formula & case & method & remark & result \\
\hline
the reaction NH3* + I* → NH2* + HI* on Mo(110) precovered with 6.2 I per nm² & 1.12 nm² cell & harmonic transition-state theory on rev-vdW-DF2 & this method missed its lab check on clean surfaces' barriers; the barrier may be too high, as the path starts above the reactants' lowest state & log10 of the forward rate constant in s⁻¹ (200 °C, per site at unit coverages) -5.5; log10 of the forward rate constant in s⁻¹ (300 °C, per site at unit coverages) -2.3; log10 of the forward rate constant in s⁻¹ (400 °C, per site at unit coverages) 0.0; log10 of the backward rate constant in s⁻¹ (300 °C, per site at unit coverages) 10.1 \\
the reaction CHCHCHCHCCHCH* + O* → CHCHCCHCHCHC* + OH* on Rh(100) & - & harmonic transition-state theory on rev-vdW-DF2 & this method missed its lab check on barriers & log10 of the forward rate constant in s⁻¹ (200 °C, per site at unit coverages) 4.5; log10 of the forward rate constant in s⁻¹ (300 °C, per site at unit coverages) 5.9; log10 of the forward rate constant in s⁻¹ (400 °C, per site at unit coverages) 6.9; log10 of the backward rate constant in s⁻¹ (300 °C, per site at unit coverages) 3.7 \\
surface reaction SiClF_ads → SiCl_ads + F_ads on tetragonal MoSi$_{2}$(110) terminated by both Mo and Si atoms & - & harmonic transition-state theory on rev-vdW-DF2 & this method missed its lab check on barriers & log10 of the forward rate constant in s⁻¹ (200 °C) 3.5; log10 of the forward rate constant in s⁻¹ (300 °C) 5.1; log10 of the forward rate constant in s⁻¹ (400 °C) 6.3; log10 of the backward rate constant in s⁻¹ (300 °C, per site at unit coverages) 7.5 \\
reaction Ir(MeCp)(chd)* → Ir(MeCp)* + chd* on Ir(211) precovered with 1.6 (MeCp) per nm² & 1.82 nm² cell, chd: 1,3-cyclohexadiene & harmonic transition-state theory on rev-vdW-DF2 & this method missed its lab check on clean surfaces' barriers; an adsorbate's ring lies on the surface, and has nearly left its metal; may be too fast, as any rise to the separated fragments isn't counted & log10 of the forward rate constant in s⁻¹ (200 °C) 0.5; log10 of the forward rate constant in s⁻¹ (300 °C) 2.8; log10 of the forward rate constant in s⁻¹ (400 °C) 4.5 \\
reaction Ru(C2H5)Cp(CO)2* → Ru(CH3CH)Cp(CO)2* + H* on Ru(10-15) precovered with 11.8 H per nm² & 1.69 nm² surface supercell & harmonic transition-state theory on optB88-vdW//rev-vdW-DF2 & the same calculation in rev-vdW-DF2 missed its lab check on clean surfaces' barriers; may be too fast, as any rise to the separated fragments isn't counted & log10 of the forward rate constant in s⁻¹ (200 °C) 11.8; log10 of the forward rate constant in s⁻¹ (300 °C) 12.0; log10 of the forward rate constant in s⁻¹ (400 °C) 12.1; log10 of the reaction probability per collision from the gas (300 °C, if the layer doesn't block it) 0.0 \\
the reaction H2O* + O* → 2 OH* on Al-terminated Ni2Al3(10-11) & - & harmonic transition-state theory on RPBE//rev-vdW-DF2 & - & log10 of the forward rate constant in s⁻¹ (200 °C, per site at unit coverages) 10.0; log10 of the forward rate constant in s⁻¹ (300 °C, per site at unit coverages) 10.3; log10 of the forward rate constant in s⁻¹ (400 °C, per site at unit coverages) 10.5; log10 of the backward rate constant in s⁻¹ (300 °C, per site at unit coverages) 3.5 \\
dissociation AlH$_{2}$(acac)* → AlH$_{2}$* + acac* on the Al/Ru-terminated RuAl(110) surface & acac: acetylacetonate & harmonic transition-state theory on RPBE//rev-vdW-DF2 & only an estimate, as no saddle converged & log10 of the forward rate constant in s⁻¹ (200 °C) -27.3; log10 of the forward rate constant in s⁻¹ (300 °C) -20.7; log10 of the forward rate constant in s⁻¹ (400 °C) -16.1; log10 of the backward rate constant in s⁻¹ (300 °C, per site at unit coverages) -0.9; log10 of the reaction probability per collision from the gas (300 °C) -13.8 \\
the reaction ZrCl2* → ZrCl* + Cl* on Al-terminated D023-ZrAl3(110) & - & harmonic transition-state theory on rev-vdW-DF2 & this method missed its lab check on barriers & log10 of the forward rate constant in s⁻¹ (200 °C) 5.1; log10 of the forward rate constant in s⁻¹ (300 °C) 6.4; log10 of the forward rate constant in s⁻¹ (400 °C) 7.3; log10 of the backward rate constant in s⁻¹ (300 °C, per site at unit coverages) 7.6 \\